Simulation summary

crystal, case, method, remark, result
normal Si-N bond near the interface of a nitrided SiO2 layer on the polar faces of 4H-SiC, "0.3 Å into the amorphous SiO2 from interface 1, the Si face, (0001), of 4H-SiC against nitrided SiO2, total charge 0, reaction: Si-N + HF → Si-F + H-N", r2SCAN+rVV10, "one path at one site in one model; an end point may not be fully relaxed; more than one step, with one saddle converged; the path dips below its start; not checked against measurements", forward barrier 1.21 eV
"germanium dangling bond with two Si back-bonds and one Ge back-bond near the SiO2/Si0.5Ge0.5(001) interface, Si0.5Ge0.5 relaxed", "0.9 Å into the Si0.5Ge0.5 from interface 1, total charge 0, reaction: Ge• + H2S → Ge-SH + H", HISS, "one path at one site in one model; the released atom ends up bonded, not free; not checked against measurements", forward barrier 0.84 eV; reverse barrier 0.45 eV; reaction energy (final less initial state) 0.39 eV
"threefold-coordinated Si atom with one dangling bond and three O neighbours, near the interface between SiO2 and Si(110)", "4.3 Å into the amorphous SiO2 from interface 2, total charge 0, reaction: Si-H + HF → Si-F + H2", hybrid DFT (HSE06), one path at one site in one model; the reactants have a lower arrangement; not checked against measurements, forward barrier 1.32 eV; reaction energy (final less initial state) -1.28 eV